formula  symmetry  functional  result
TlSbF8  Cmmm, no. 65  r2SCAN  energy separation between the highest and second-highest valence bands at the VBM k-point 0.33 eV; smallest splitting between the lowest and next conduction bands near the conduction band minimum 3.01 eV; minimum splitting between the top two valence bands near the VBM 0.14 eV
Lu2HgS4  P2/c  r²SCAN+rVV10  E_form -1.7 eV per atom